DFT results

crystal & space group & system & method & remark & result \\
\hline
cubic HgLu₃N & Pm3̄m & (210) slab & DFT-r2SCAN & - & work function φ 3.12 eV \\
orthorhombic Al₉Ir₃Pr₂ & Cmcm & interstitial hydrogen atom (Hᵢ) & DFT-r2SCAN & 4f moments left out & binding energy E_b of one inserted H atom 0.50 eV; V(host + one H atom) − V(host) 0.7 Å^3; change in total magnetic moment of the cell on adding one H atom 0.00 μ_B \\
orthorhombic Ru₄MnTa₃ & Pmmm & - & DFT-r2SCAN & - & volumetric mass density 13.59 g/cm^3; cohesive energy of the solid 6.96 eV atom⁻¹ \\
tetragonal AuSrSi₃ & I4mm & - & DFT-r2SCAN & - & average volume per atom 19.4 A^3/atom \\